Q: What does r2SCAN+rVV10//rev-vdW-DF2 give for the surface reaction Al(CH3)2F_ads → Al(CH3)2_ads + F_ads on single-crystal Mo(110) (remark: this method puts whole depositions too far uphill; a pose with a barely broken bond is lower)?
A: The energy of reaction with all species adsorbed separately is 0.38 eV.

Q: What does rev-vdW-DF2//r2SCAN+rVV10 give for the reaction [CH3O]* + Hf(NMe2)4 → NMe2* + [CH3O]Hf(NMe2)3 (Hf(NMe2)4 = tetrakis(dimethylamido)hafnium) at a full inhibitor layer of trimethoxy(propyl)silane (bound by Si(nPr)(OMe)3 → SiC5H13O2* + CH3O*; 1.7 per nm²) on TiN (100), bare (1.78 nm² cell) (remark: not checked against measurements; an unconfirmed saddle)?
A: The ΔE‡ relative to the separated reactants is 0.68 eV.

Q: What does DFT-HSE06 give for a Si dangling bond (backed by two N and one O) with added H near the interface of Si4O5N2 on Si(001) (4.1 Å into the amorphous Si4O5N2 from interface 1) (remark: one site in one model; shallow levels aren't counted; a lower structure may be missing)?
A: The charge state stable for all Fermi levels in the Si band gap is 0.00 e.

Q: What does RPBE-D3//r2SCAN+rVV10 give for SiMe4 adsorbed on fluorinated α-Al2O3(0001), with 15.3 bridging F per nm² (coverage 0.73 per nm², intact) (remark: not checked against measurements)?
A: The adsorption energy (negative if bound) is -0.33 eV.

Task: estimate the transition-state theory on rev-vdW-DF2//r2SCAN+rVV10 result for the reaction O-H* + Ru(EtCp)2 → O-Ru(EtCp)* + EtCpH (Ru(EtCp)2 = bis(ethylcyclopentadienyl)ruthenium) at a full inhibitor layer of (tert-butyl)(dimethylamino)dimethylsilane (bound by SiMe2(tBu)(NMe2) + H* → SiC6H15* + C2H7N; 0.7 per nm²) on methylated amorphous SiO2 (a model of SiOCH), with 2.8 Si-CH3 and 1.4 OH per nm² (1.45 nm² cell, gas at 10 Pa) (remark: not checked against measurements; one patch of a glass that a learned potential made; the slab may have a lower form; with estimated vibrations).
Answer: lg(r_net / s⁻¹) per site, competing pathways excluded, T = 150 °C -24.9, lg(r_net / s⁻¹) per site, competing pathways excluded, T = 250 °C -19.3 and lg(r_net / s⁻¹) per site, competing pathways excluded, T = 350 °C -15.9

Task: estimate the r2SCAN on HSE06 geometries result for C on O's site in MgO (Fm-3m) (charge +2, spin 1, about C2v symmetry, nucleus: Mg with 5 O at 2.01 to 2.14 Å and 1 C at 2.29 Å, 2.29 Å from the atom with the most spin, mean of 2 alike) (remark: this charge is never the stable one; the isotropic part lacks core polarization).
Answer: isotropic part of the ²⁵Mg hyperfine tensor -4.77 MHz and anisotropic ²⁵Mg hyperfine coupling constant b (A∥ = a + 2b) -1.05 MHz

Task: estimate the ωB97M-V//ωB97X-D3(BJ) result for gaseous MoMe⁻ (quintet, anion of: methylmolybdenum).
Answer: ΔE_elec (septet minus quintet) 0.37 eV

Task: estimate the ωB97M-V/C-PCM//B3LYP-D4 result for the cleavage of the Al–N bond by aqueous H2PO4⁻ in the Al(OH)2(H2O)-NHAl(OH)2(H2O) cluster model of AlN (3 further explicit waters, etchant at 1 mol/L, a path on which the metal first binds the new group) (remark: this method missed its lab check; the change with temperature is unreliable; the metal has fewer neighbors than in many solids, so may react far more easily than its film; the metal may hold too few waters; ωB97M-V's barriers on metals are below measured ones; forms with a further bridge, which can be much lower, were left out).
Answer: common logarithm of the transition-state theory (TST) rate per bond per second in 1 molar etchant at 80 °C 7.9 and common logarithm of the transition-state theory (TST) rate per bond per second in 1 molar etchant at 160 °C 8.9

Task: estimate the r2SCAN on r2SCAN+rVV10 geometries result for a surface Ir atom (bonded to 9 Ir, and to Cl of the adsorbate; 1.2 Å below the adsorbate-free surface's top heavy atom; one of 2 alike) beside reacted SiH2Cl2 (split into ClHSi (on Ir and O), OH (with O from the slab, with no bond to the surface) and Cl (on Ir)) on Ir(111) with a quarter monolayer of O adsorbed at fcc hollows in a (2×2) pattern (coverage 0.98 per nm²) (remark: other products may be lower).
Answer: ground-state Bader charge of Ir 0.08 e, atoms-in-molecules (AIM) charge on Ir with the core vacancy present and its charge counted -0.08 e and initial-state Ir 4f7/2 CLS range over like atoms (max − min) 0.08 eV

Q: What does ωB97M-V//ωB97X-D3(BJ) give for the gas-phase dissociation BCl2(AsH3)⁺ → BCl(AsH3)⁺ + Cl (remark: not checked against measurements)?
A: The dissociation energy (T = 0 K) is 5.25 eV.

Task: estimate the DFT (LDA) result for wurtzite Al0.75Sc0.25N with Ga on 8.33% of the cation sites ((0001) film at +3% biaxial strain, one quasi-random Al32Sc12Ga4N48 cell, single domain) (remark: the same calculation in r2SCAN+rVV10 missed its lab check).
Answer: clamped-film piezoelectric coefficient d33,f along the film normal 21.03 pm/V

Task: estimate the PBEsol on rescaled r2SCAN geometries result for a freestanding 0.76 nm thick membrane with (100) surface orientation, made of Rh (Fm-3m, no. 225) (4 atomic layers, 300 K, current along [011]) (remark: not checked against measurements; functionals differ widely on its moments).
Answer: width-normalized ballistic conductance at ΔEF = -0.2 eV 21.0 G₀/nm, width-normalized ballistic conductance at ΔEF = -0.1 eV 23.6 G₀/nm, width-normalized ballistic conductance at ΔEF = +0.1 eV 19.0 G₀/nm and width-normalized ballistic conductance at ΔEF = +0.2 eV 15.0 G₀/nm

Q: What does rev-vdW-DF2 give for MoOI4 on the Si-terminated (110) surface of Mo5Si3 (remark: some starts fell apart, so it may be short-lived)?
A: The shortest adsorbate-to-substrate Mo–Si bond distance is 2.52 Å, the shortest Mo_ads–Mo_surf distance is 3.17 Å, the shortest adsorbate-to-substrate I–Mo bond distance is 2.76 Å, the shortest adsorbate-to-substrate I–Si bond distance is 2.73 Å, the shortest adsorbate-to-substrate O–Si bond distance is 1.65 Å and the longest molybdenum-iodine bond length in the adsorbate is 2.97 Å.

Task: estimate the PBE0-D3(BJ)//ωB97X-D3(BJ) result for gaseous (SiMeCl2)2 (name: 1,1,2,2-tetrachloro-1,2-dimethyldisilane) (remark: not checked against measurements).
Answer: vertical detachment energy of the anion 2.08 eV

Q: What does DFT-PBEsol give for ZrNiAl-type LaPdSn (r2SCAN structure)?
A: The average carrier speed at the Fermi level is 3.90 ×10⁵ m/s.

Q: What does a collision-limit estimate on ωB97M-V//PBE0-D3(BJ) give for the gas-phase reaction BH2(NHMe) → BH2 + NHMe (remark: not checked against measurements)?
A: The log10 of the upper-bound first-order rate constant (s⁻¹) in the high-pressure limit at 200 °C is -44.9, the log10 of the upper-bound first-order rate constant (s⁻¹) in the high-pressure limit at 300 °C is -33.7 and the log10 of the upper-bound first-order rate constant (s⁻¹) in the high-pressure limit at 400 °C is -25.9.

Q: What does HSE06-D3(BJ)//r2SCAN+rVV10 give for the reaction NH3(g) → NH2* + H* (dissociative adsorption) at two neighbouring atoms of a step's edge (bare Si and bare Si) on otherwise H-passivated 4H-SiC(000-1) surface with bilayer-high steps (2.62 nm² cell) (remark: r2SCAN+rVV10 missed its lab check on barriers; a spin crossing wasn't calculated)?
A: The Ea from the adsorbed state is 0.04 eV and the activation energy of the reverse reaction is 2.35 eV.

Task: estimate the binary-encounter-Bethe (BEB) theory on Hartree-Fock orbitals with an ωB97M-V threshold result for gaseous AsN (name: arsenic mononitride) (remark: not checked against measurements).
Answer: total electron ionization cross section at 12 eV 0.167 Å², total electron ionization cross section at 15 eV 1.02 Å², total electron ionization cross section at 20 eV 2.28 Å², total electron ionization cross section at 30 eV 3.91 Å², total electron ionization cross section at 50 eV 5.10 Å² and total electron ionization cross section at 70 eV 5.26 Å²

Q: What does DFT-HSE06 give for Cd substituting for In (Cd_{In}) in bixbyite In2O3 (on the 24d site with 6 O neighbours at a mean 2.19 Å) (remark: this charge state isn't settled)?
A: The nearest-neighbour Cd–O distance, charge state +1 is 2.14 Å and the displacement of Cd from the lattice site in charge state +1 is 0.03 Å.

Task: estimate the r2SCAN+rVV10 result for one Fe atom on a free-standing 1H-MoS2 monolayer with an S tetravacancy, two adjacent sites vacant in both the top and bottom faces (where it lands, in a periodic sheet of 77 atoms).
Answer: HOMO energy referenced to vacuum at the atom-bearing face -5.50 eV and bottom empty electronic level, measured from the vacuum level on the side where the atom sits -4.99 eV

Task: estimate the r2SCAN+rVV10 result for wurtzite AlN with Zn on 6.25% of the cation sites and compensating vacancies on 2.08% of the N sites (stress-free, one quasi-random Al45Zn3N47 cell).
Answer: low-frequency dielectric constant for E ⊥ c, clamped cell 7.94 and clamped static relative permittivity along the c axis 9.55

Q: What does DFT-r2SCAN give for an O atom (bonded to 2 Ga and 1 Zn; 2.53 Å from the defect) at interstitial H (charge -1; as a hydroxyl; nearest metals Zn at 2.2 Å, Ga at 2.4 Å, Ga at 2.6 Å, In at 2.7 Å and Ga at 3.1 Å) in amorphous InGaZnO4 (remark: such values missed their lab check; a learned potential made the glass; the structure isn't a minimum in HSE06; metals trap two of the electrons, and in HSE06 such forms are almost never as stable as charge +1; includes a lasting rearrangement of the glass; the sign means little, as η is near 1)?
A: The NQCC C_Q for ¹⁷O is -5.64 MHz and the η (EFG) is 0.91.

Task: estimate the optB88-vdW//rev-vdW-DF2 result for splitting of chemisorbed Ru(C6H6) into a ruthenium adatom and adsorbed C6H6 on Ru(0001) (remark: this method puts whole depositions too far uphill).
Answer: energy of reaction with all species adsorbed separately -0.25 eV

Task: estimate the DD-PBE0 on HSE06 geometries result for Pt substituting for Zn (Pt_{Zn}) in B4 ZnO (charge +2, spin 1, about C3v symmetry, nucleus: Pt with 5 O at 2.00 to 2.03 Å, part of the defect and with the most spin) (remark: the ground state is unsure).
Answer: spin density integrated over the atom's Voronoi cell 1.058 electrons

Q: What does r2SCAN+rVV10 give for epitaxial Cu strained to the in-plane lattice of Pd(110) (remark: this method missed its lab check on wetting; the program warned about an electronic state; the slab's magnetism may be an artefact; two layers have merged into one denser, buckled layer)?
A: The energy change per atom on transferring metal from its unstrained bulk to monolayer 3 is -0.13 eV.

Task: estimate the ωB97M-V/SMD//B3LYP-D4 result for the second transition state in the aqueous cleavage of the Ge-Si bond of Ge(SiH3)(OH)2-SiH3 (a cluster model of SiGe) by HF with H3O⁺ (3 further explicit waters, etchant at 1 mol/L, its parts already together, associative path; at this point: Ge-Si breaks and H transfer).
Answer: Wiberg bond index of the Ge–Si bond to the leaving group 0.08, IAO partial charge of the central Ge 1.35 e and IAO charge on the leaving Si -0.26 e

Task: estimate the ωB97M-V//ωB97X-D3(BJ) result for the gas-phase dissociative electron attachment e⁻ + SnH2I2 → SnHI2⁻ + H (remark: not checked against measurements).
Answer: thermochemical onset at 0 K -0.44 eV

Q: What does HSE06 (partly with r2SCAN force constants) + T-matrix and Boltzmann transport give for Fe on B's site in BN (F-43m) (charge +1, no free-carrier scattering, 1e20 defects/cm³, 300 K, relaxation-time approximation) (remark: the same calculation in r2SCAN missed its lab check on dopants that give free carriers; the defect's scattering is probably a little low; from a small supercell, whose images affect the defect strongly)?
A: The cut-off frequency below which phonon modes account for 50% of the lattice heat conduction is 10 THz and the phonon MFP Λ at κ_cum/κL = 50% is 140 nm.

Q: What does HSE06-D3(BJ)//r2SCAN+rVV10 give for the reaction C2H2(g) → C2H2* (addition to dangling bonds; one C atom bonds to each site) at the two atoms of one dimer (bare Ge and bare Ge) on unpassivated, adsorbate-free Ge(001) surface, 2×1 (2.56 nm² cell) (remark: r2SCAN+rVV10 missed its lab check on barriers)?
A: The Ea from the adsorbed state is 0.30 eV, the ΔETS with reactants at infinite separation as reference is -0.25 eV and the activation energy of the reverse reaction is 1.80 eV.

Task: estimate the PW6B95-D3(BJ) on a saddle from the learned potential OrbMol-v2 result for the gas-phase protolysis Ni(CH2CHCH2)Cp + HCl → Ni(CH2CHCH2)Cl + CpH (remark: not checked against measurements; DFT didn't confirm this saddle).
Answer: electronic energy change from the separated reactants to the transition structure on the singlet potential energy surface 59.6 kJ/mol

Q: What does a collision-limit estimate on ωB97M(2)//PBE0-D3(BJ) give for the gas-phase reaction Ti(MeCp)(OEt)3 → Ti(MeCp)(OEt)2 + OEt (remark: not checked against measurements)?
A: The log10 of the upper-bound first-order rate constant (s⁻¹) in the high-pressure limit at 200 °C is -19.8, the log10 of the upper-bound first-order rate constant (s⁻¹) in the high-pressure limit at 300 °C is -12.6 and the log10 of the upper-bound first-order rate constant (s⁻¹) in the high-pressure limit at 400 °C is -7.6.

Task: estimate the ωB97M-V/SMD//B3LYP-D4 result for the aqueous oxidation of the Si-H bond of Si(BH3⁻)(SiH3)(OH)-H (a cluster model of silicon with boron) by H2O2 (3 further explicit waters, etchant at 1 mol/L, one-step oxidation) (remark: this method missed its lab check; probably too high, as this functional overestimates saddles with a long O-O bond).
Answer: relative Gibbs free energy of the TS (separated reactants = 0, 25 °C, forms Si-O and H-O, breaks Si-H and O-O, transfers 4 H) 142.7 kJ/mol